Simulation summary

Q: What does ωB97M-V//r2SCAN+rVV10 give for the reaction S-H* + ZnEt2 → S-ZnEt* + C2H6 (first ligand exchange) on Ge(100)-(2×1), with one SH and one H on each dimer, and every SH on the same side of the row (1.28 nm² cell) (remark: r2SCAN+rVV10 missed its lab check on barriers)?
A: The activation barrier relative to the adsorbed state is 0.83 eV, the TS energy vs. separated reactants is 0.15 eV, the reverse activation energy from the adsorbed products is 2.15 eV and the Ea,overall incl. desorption (largest energy increase from any state to a later one) is 0.83 eV.

Task: estimate the r2SCAN+rVV10 result for the etch step (*O)2GeF2 + HF(g) + H2O(g) → (*O)GeF3 + *OH + H2O(g) (HF breaking the Ge-O back bond, with H2O as the proton's relay; once the site has reacted with 1 HF; Ge in place of the reacting Si atom) on α-cristobalite SiO2(101) surface with 4.9 single silanols/nm² (1.63 nm² supercell) (remark: this method missed its lab check on barriers; the saddle may be that of another motion).
Answer: activation barrier relative to the adsorbed reactants 0.84 eV, ETS (relative to separated reactants) -0.71 eV, reverse activation energy from an intermediate 0.61 eV and effective activation energy Ea,eff (largest rise from any state to any subsequent state, desorption included) 1.24 eV

Task: estimate the HSE06-D3(BJ)//r2SCAN+rVV10 result for the etch step Br2(g) → Br and Br, at the surface (Br2 breaking its Br-Br bond) on bare (0001) surface of hexagonal La2O3 (1.20 nm² supercell) (remark: not checked against measurements; a lower path may exist; no saddle was found).
Answer: activation barrier relative to the adsorbed reactants 0.00 eV

Task: estimate the r2SCAN+rVV10 result for the reaction Nb-O + CH3OH → Nb-OCH3 + H-O of one molecule with one Nb-O bond in amorphous Nb2O5 (at one 2.05 Å bond picked as typical, with the attacked Nb bonded to 7 O, and the leaving O to 2 Nb at an angle of 110° to the bond) (remark: barely checked against measurements; a learned potential made the glass; other bonds change too; probably about 0.2 eV too low, to judge by coupled cluster on molecules; the search is unsure in glasses with a metal; includes the molecule's move from another atom, where it may react more easily; the attacked bond doesn't fully break).
Answer: activation barrier ΔE‡ referenced to the molecule's most stable precursor state at the bond 1.34 eV

Task: estimate the rev-vdW-DF2//r2SCAN+rVV10 result for the reaction SbH3(g) → SbH2* + H* (dissociative adsorption; SbH2 goes to the Ge atom and H to the Sn atom) at neighbouring atoms of two dimers in one row (bare Ge and bare Sn) on clean Ge(001)-2×1 (2.56 nm² cell) (remark: r2SCAN+rVV10 missed its lab check on barriers; a barrierless path may exist).
Answer: activation barrier relative to the adsorbed state 0.45 eV, TS energy vs. separated reactants -0.16 eV and activation energy of the reverse reaction 0.85 eV

Q: What does RPBE//r2SCAN+rVV10 give for the reaction BCl3(g) → BCl2* + Cl* (dissociative adsorption) at the two atoms of the upper terrace's last dimer (bare Si and bare Si) on otherwise H-covered Si(001)-2×1 with rebonded SB steps (4.73 nm² cell) (remark: r2SCAN+rVV10 missed its lab check on barriers; a bare dimer is flat rather than buckled in some state; a barrierless path may exist)?
A: The activation barrier relative to the adsorbed state is -0.03 eV, the TS energy vs. separated reactants is 0.24 eV, the activation energy of the reverse reaction is 1.93 eV and the ΔE‡_overall, largest rise from any state to a subsequent one is 0.27 eV.

Task: estimate the HSE06-D3(BJ)//r2SCAN+rVV10 result for the etch step (*C)2(*CH)CH + H(g) → (*C)(*CH)CH2 + *C• (H• breaking the C-C back bond) on hydrogen-terminated diamond(100) (2×1), a single H on every dimer atom (surface unit cell of 1.01 nm²) (remark: this method missed its lab check on barriers; semilocal DFT tends to lower or remove radicals' barriers).
Answer: activation barrier relative to the adsorbed state 1.69 eV, ETS relative to the separated reactants 1.69 eV, activation energy of the reverse reaction 1.00 eV and max_(i<j) (Ej − Ei) along the reaction path 1.69 eV

Q: What does rev-vdW-DF2//r2SCAN+rVV10 give for the etch step *InCl2 + Cl2(g) → *InCl2-Cl + Cl (on 1 As and 1 In), where Cl is shared with In (Cl2 splitting its Cl-Cl bond; once the site has reacted with 2 Cl2) on clean In0.5Ga0.5As(110) surface (surface unit cell of 1.46 nm²) (remark: not checked against measurements; a barrierless path may exist; a lower path may exist; a surface atom is also pulled from its site; the alloy is an ordered stand-in; the saddle may be that of another motion)?
A: The energy barrier from the start of the reaction path is 0.29 eV, the ETS relative to the separated reactants is -0.37 eV and the max_(i<j) (Ej − Ei) along the reaction path is 0.29 eV.